| Compound | Symmetry | Case | Functional | Lattice thermal conductivity κL of an individual 100 nm crystallite along the a axis [W/(m·K)] | Lattice thermal conductivity along the b axis within a single 100 nm grain [W/(m·K)] | c-axis lattice thermal conductivity of a single 100 nm grain [W/(m·K)] |
|---|---|---|---|---|---|---|
| monoclinic potassium tetrafluoromanganate(III) | P21/c, monoclinic | at 300 kelvin | r2SCAN+U | 0.81 | 1.3 | 1.4 |
| SrCa3S4 | Cmmm | at 300 K | DFT (r2SCAN) | 6.0 | 5.0 | 7.0 |